[r2SCAN+rVV10] C15H12AgF3N4O3S [P-1]: electrons per atom (filled shells, F 2p) = 5.1, band centre from the valence band top (filled shells, F 2p) = -6.71 eV
[r2SCAN+U] La2O6Pu [Immm]: electrons per atom (filled shells, Pu 5f) = 4.6, band centre from the valence band top (filled shells, Pu 5f) = -1.81 eV, electrons per atom (filled shells, O 2p) = 4.6, band centre from the valence band top (filled shells, O 2p) = -2.01 eV
[r2SCAN+U] Cr3K3O8Ti [R-3m]: electrons per atom (filled shells, O 2p) = 5.0, band centre from the valence band top (filled shells, O 2p) = -3.14 eV
[r2SCAN+rVV10] SrCd5Cl12 [C2/m]: electrons per atom (filled shells, Cd 4d) = 10, band centre from the valence band top (filled shells, Cd 4d) = -6.35 eV, electrons per atom (filled shells, Cl 3p) = 5.7, band centre from the valence band top (filled shells, Cl 3p) = -1.28 eV